Simulation summary

According to DD-PBE0 on HSE06 geometries, C on Si's site next to interstitial H in α-quartz SiO2 in P3221 (charge 0, spin 1/2, about C1 symmetry, nucleus: O with 1 C at 1.37 Å and 1 Si at 1.65 Å, 1.37 Å from the atom with the most spin) (remark: this charge is never the stable one) has an isotropic ¹⁷O HFCC of -11.6 MHz, a ¹⁷O dipolar hyperfine coupling T (A∥ = a_iso + 2T) of -16.7 MHz, an electric quadrupole interaction constant eQV_zz/h of O-17 of -9.36 MHz and a Voronoi atomic spin population ρ of 0.083 electrons.

According to r2SCAN on HSE06 geometries, interstitial Au in monoclinic HfO2 in P21/c (charge 0, spin 1/2, about C1 symmetry, nucleus: O with 3 Hf at 2.15 to 2.31 Å and 1 Au at 2.17 Å, 2.17 Å from the atom with the most spin) (remark: this charge is never the stable one; in a test radical the isotropic part was over 25% off the all-electron value) has an isotropic ¹⁷O HFCC of -29.0 MHz and a ¹⁷O dipolar hyperfine coupling T (A∥ = a_iso + 2T) of -12.9 MHz.

At the DD-PBE0 on HSE06 geometries level, C incorporated on the O sublattice neighboring an O-site vacancy in alpha-aluminium oxide (charge +1, spin 1/2, about C1 symmetry, nucleus: O with 4 Al at 1.87 to 1.98 Å, 2.82 Å from the atom with the most spin) shows an isotropic ¹⁷O HFCC of -9.94 MHz, a ¹⁷O dipolar hyperfine coupling T (A∥ = a_iso + 2T) of -2.89 MHz, an electric quadrupole interaction constant eQV_zz/h of O-17 of 1.89 MHz and a Voronoi atomic spin population ρ of 0.016 electrons.